Computed values

## rock-salt ZnO with 4.17% Ge substitution and 4.17% compensating cation vacancies (both per cation site), fully relaxed, single Zn₄₄Ge₂O₄₈ SQS
r2SCAN+rVV10 results
effective coordination number around Zn: 5.8
mean bond length of zinc atoms: 2.119 Å
effective coordination number around Ge: 5.9
mean bond length of germanium atoms: 1.915 Å
effective coordination number around O: 5.6
mean bond length of oxygen atoms: 2.105 Å